compound, space group, system, functional, result
Fe2TeSeS2, Pm, 1 + 1 superlattice, DFT (PBEsol), average bond length from Te to its 4 closest atoms 2.463 Å; average bond length from Se to its 4 closest atoms 2.411 Å
Zn2TeS, Cm, -, r2SCAN meta-GGA, average bond length from Te to its 4 closest atoms 2.599 Å